Task: estimate the binary-encounter-Bethe (BEB) theory on G0W0 levels//ωB97X-D3(BJ) result for gaseous Zn(NEt2)2 (name: bis(diethylamido)zinc) (remark: not checked against measurements).
Answer: total electron-impact ionization cross section at 8 eV 0.124 Å², total electron-impact ionization cross section at 10 eV 0.910 Å², total electron-impact ionization cross section at 12 eV 1.79 Å², total electron-impact ionization cross section at 15 eV 4.83 Å², total electron-impact ionization cross section at 20 eV 11.5 Å² and total electron-impact ionization cross section at 30 eV 21.4 Å²

Q: What does r2SCAN meta-GGA give for an In atom (bonded to 6 O; 2.81 Å from the defect) at interstitial H (charge -1; as a hydroxyl; nearest metals In at 2.5 Å, In at 2.6 Å, In at 2.7 Å, In at 2.8 Å and In at 2.9 Å) in amorphous In2O3 (remark: such values missed their lab check, which had only other elements; a learned potential made the glass; it may ionize in a larger cell; metals trap two of the electrons, and in HSE06 such forms are almost never as stable as charge +1; includes a lasting rearrangement of the glass)?
A: The quadrupole coupling C_Q of ¹¹⁵In is -154 MHz and the field-gradient asymmetry η is 0.54.

Task: estimate the PBEsol ΔSCF on r²SCAN+rVV10 geometries result for a C atom (bonded to 3 H and N; C-N 1.49 Å) of intact adsorbed Ta(NMe2)5 on monoclinic HfO2(-111) fluorinated to 18.3 F atoms/nm² (coverage 0.76 per nm²) (remark: not checked against measurements; the surface is metastable, as it has a lower form; a bond of the surface opens).
Answer: core-level C 1s binding-energy shift (relative to C bonded to 3 H and N in gaseous Ta(NMe2)5) 1.34 eV

Q: What does r²SCAN+rVV10//rev-vdW-DF2 give for the decomposition of HCHO* to CH2* + O* over Mo(110) in the presence of coadsorbed cyclopentadienyl (Cp) at 2.3 nm⁻² (1.75 nm² cell) (remark: the same calculation in rev-vdW-DF2 missed its lab check on clean surfaces' barriers; any barrier to entering the layer is left out)?
A: The energy of the transition state relative to the gas-phase reactant is -2.12 eV.

Q: What does RPBE on r²SCAN geometries give for dissolved Co in RhSi in Pnma (rich limits set by the pure elements or spontaneous vacancies, ignoring other compounds) (remark: the same calculation in r2SCAN missed its lab check; this route is in doubt)?
A: The equilibrium activation energy of diffusion by Rh vacancies, from its most stable site (Rh-rich) is 5.34 eV and the equilibrium activation energy of diffusion by Rh vacancies, from its most stable site (Si-rich) is 3.76 eV.

Task: estimate the rev-vdW-DF2//r²SCAN+rVV10 result for the reaction Ga(hfac)2* + F* + Hhfac(g) → Ga(hfac)3* + HF(g) at a top Ga atom (originally bonded to 6 F) on sixfold-coordinated site on GaF3(01-12) (2.01 nm² cell) (remark: not checked against measurements; a state may be metastable).
Answer: reaction energy of the ligand's uptake 1.06 eV

Task: estimate the r2SCAN meta-GGA result for O at an interstitial site in amorphous In-Ga-Zn oxide (In:Ga:Zn = 1:1:2 at. ratio) (at a site where it rests at charge 0 as a peroxide ion, with O bonded to Zn at 1.97 Å, In at 2.17 Å, and O bonded to Zn at 2.06 Å, Zn at 2.06 Å, Zn at 2.41 Å) (remark: a learned potential made the glass; not checked against measurements, and a related check on crystals missed; the RPA puts such levels lower in energy; one site in one model).
Answer: transition level below conduction band (0/-2) 0.61 eV

Q: What does GGA-PBEsol give for an ordered alloy with Si substituting for 1 of 16 Cu atoms in Cu in Fm-3m (neutral Cu15Si cell of symmetry Im-3m, in tension along [110], other stresses relaxed) (remark: not checked against measurements; earlier instabilities weren't tested)?
A: The ideal tensile strength (first peak of the true stress) is 5.24 GPa, the engineering tensile strain at the peak stress is 7.0 % and the change in the ideal tensile strength from the pure host's is -7.7 %.

Task: estimate the r²SCAN+rVV10 result for the reaction B-O + H2S → B-SH + H-O of one molecule with one B-O bond in B/P co-doped amorphous silica (3 B and 2 P per 14 Si, Si28B6P4O75 supercell) (at one 1.35 Å bond picked as typical, with the attacked B bonded to 3 O, and the leaving O to 1 B and 1 Si at an angle of 142° to the bond, in the product) (remark: the glass is a bond-switching model).
Answer: Bader charge of the attacked B 2.23 e, Bader charge of the leaving O -1.47 e, Bader charge of the molecule's S -0.55 e and Bader charge of the transferred H 0.66 e

Q: What does harmonic transition-state theory on r²SCAN+rVV10//rev-vdW-DF2 give for the reaction Ru(dmbd)(CO)3* → Ru(CH3C(CH2)C(CH2)CH2)(CO)3* + H* on Al-terminated RuAl(100) precovered with 4.3 C2H5 per nm² (1.61 nm² cell, dmbd: 2,3-dimethylbutadiene) (remark: the same calculation in rev-vdW-DF2 missed its lab check on clean surfaces' barriers; may be too fast, as any rise to the separated fragments isn't counted)?
A: The log10 of the forward rate constant in s⁻¹ (200 °C) is -7.3, the log10 of the forward rate constant in s⁻¹ (300 °C) is -4.2, the log10 of the forward rate constant in s⁻¹ (400 °C) is -2.0 and the log10 of the reaction probability per collision from the gas (300 °C, if the layer doesn't block it) is -17.0.

Q: What does DLPNO-CCSD(T)/CBS//B3LYP-D4 plus ωB97M-V/SMD solvation give for reaction of aqueous F⁻ with the B(NH2)2–NHB(NH2)2 cluster (BN model) breaking the B–N bond (3 further explicit waters, etchant at 1 mol/L, associative path) (remark: this method missed its lab check; the change with temperature is unreliable)?
A: The log10 of the Eyring rate per bond in s⁻¹ (80 °C, 1 mol/L of etchant) is -7.4.

Task: estimate the HSE06 hybrid DFT result for the Ca-F pair (Ca_Zr–F_O) in m-ZrO2 (charge 0, spin 1/2, on the O site with 3 Zr at a mean 2.09 Å, about C1 symmetry, nucleus: Zr with 7 O at 2.04 to 2.35 Å, 2.06 Å from the atom with the most spin) (remark: this charge is never the stable one; the isotropic part is numerically unsure by about 3 MHz; the isotropic part lacks core polarization).
Answer: principal ⁹¹Zr hyperfine value (smallest in size) 14.4 MHz, principal ⁹¹Zr hyperfine value (middle in size) 16.7 MHz and principal ⁹¹Zr hyperfine value (largest in size) 18.3 MHz

Task: estimate the ωB97M-V//ωB97X-D3(BJ) result for the gas-phase dissociative electron attachment e⁻ + Nb(CF3)Cl4 → NbCl4⁻ + CF3 (remark: not checked against measurements).
Answer: thermochemical threshold energy at 0 K -1.28 eV

Q: What does r²SCAN+rVV10 on rev-vdW-DF2 geometries give for an ordered monolayer of the phosphonic acid C7H9O3P (R-PO(OH)2 → RPO3H* + ½ H2, R = benzyl) on bare (111)-oriented rhodium surface (3.22 molecules per nm², 1 per cell) (remark: not checked against measurements)?
A: The reaction energy per molecule (from the uncoated surface and the gas, negative if favourable) is -2.15 eV and the work function of the uncoated surface is 5.25 eV.

Task: estimate the DD-RSH-CAM result for a Ti interstitial in zircon-type HfSiO4 (remark: a lower state may be missing; less sure for a partly filled d or f shell; a charge may not be stable; the carriers may be the host's own; this method missed its lab check).
Answer: transition level above valence band (-2/-3) 8.60 eV and transition level below conduction band (-2/-3) 0.29 eV

Task: estimate the r2SCAN meta-GGA result for an ordered alloy with Bi on 1 of 16 Si sites in Si in Fd-3m (neutral Si15Bi cell of symmetry F-43m) (remark: good to about 1 Å³).
Answer: volume change per Bi atom (from the pure host) 14.5 Å³

Q: What does ωB97X-D3(BJ) give for gaseous TeH(NiPr2)⁻ (doublet, in loosely held pieces, anion of: (diisopropylamido)hydridotellurium)?
A: The zero-point energy is 5.392 eV.

Q: What does HSE06 on r²SCAN geometries give for InGaZnO4 (R3m) with Br on 2.78% of the O sites (1.4×10²¹ cm⁻³) (crystal with Ga and Zn in separate layers, periodic array of neutral dopants, site beside 1 Ga and 3 Zn, at the undoped r2SCAN lattice, site symmetry m, no spin-orbit coupling) (remark: not checked against measurements)?
A: The Fermi level above the conduction band edge is 1.373 eV.

Task: estimate the HSE06 on r²SCAN+rVV10 geometries result for Zn-substituted perovskite SrHfO3 (1 Zn on Sr sites per 8 formula units) (stress-free, space group Pm) (remark: not checked against measurements).
Answer: calculated band gap 5.80 eV

Q: What does ωB97X-D3(BJ) give for gaseous Co(SiClF2)(tmeda)Cl (tmeda: tetramethylethylenediamine)?
A: The dipole moment is 9.70 D.

Task: estimate the GGA-PBEsol result for the Zn–vacancy pair moving on the Ga sublattice in zinc-blende GaP (path: the lowest for long-range travel, charge -4) (remark: the pair may not be bound; a rival form or path lies close; not checked against measurements).
Answer: lowest principal value of the saddle's elastic dipole less the ground state's orientation average (positive if it expands the crystal) -3.3 eV, middle principal value of the saddle's elastic dipole less the ground state's orientation average (positive if it expands the crystal) -0.3 eV and highest principal value of the saddle's elastic dipole less the ground state's orientation average (positive if it expands the crystal) 5.0 eV

Q: What does transition-state theory on HSE06-D3(BJ)//r²SCAN+rVV10 give for the reaction O-AlMe2* + H2O2 → O-AlMe(OMe)* + H2O (oxidant's insertion; following O-H* + AlMe3 → O-AlMe2* + CH4; the grafted Al is bonded to one O and one OH of the surface) on α-cristobalite SiO2(101) with 4.9 single silanols per nm² (1.63 nm² cell) (remark: not checked against measurements; a lower path may exist)?
A: The log10 of the rate constant of crossing the barrier in s⁻¹ (from the adsorbed state, 300 °C) is 5.7 and the log10 of the rate constant of crossing the barrier in s⁻¹ (from the adsorbed state, 400 °C) is 7.0.

Task: estimate the HSE06 on r²SCAN geometries result for an O atom (bonded to 1 In and 3 Zn; 2.83 Å from the defect) at interstitial H (charge -1; as a hydroxyl; nearest metals Zn at 2.2 Å, Zn at 2.2 Å, Zn at 2.6 Å, In at 2.7 Å and In at 2.9 Å) in amorphous In-Zn mixed oxide with a molar In-to-Zn ratio of 1:2 (remark: such values missed their lab check; a learned potential made the glass; it may ionize in a larger cell; metals trap two of the electrons, and in HSE06 such forms are almost never as stable as charge +1).
Answer: quadrupole coupling C_Q of ¹⁷O -0.98 MHz

Q: What does G0W0@ωB97X-D3(BJ)//ωB97X-D3(BJ) give for gaseous ScCl3(py) (name: trichloro(pyridine)scandium) (remark: not checked against measurements)?
A: The binding energy of occupied level 13 (counted from the highest, with levels of like energy grouped) is 17.5 eV, the binding energy of occupied level 14 (counted from the highest, with levels of like energy grouped) is 17.6 eV, the binding energy of occupied level 15 (counted from the highest, with levels of like energy grouped) is 19.2 eV, the binding energy of occupied level 16 (counted from the highest, with levels of like energy grouped) is 22.0 eV, the binding energy of occupied level 17 (counted from the highest, with levels of like energy grouped) is 23.5 eV and the binding energy of occupied level 18 (counted from the highest, with levels of like energy grouped) is 25.7 eV.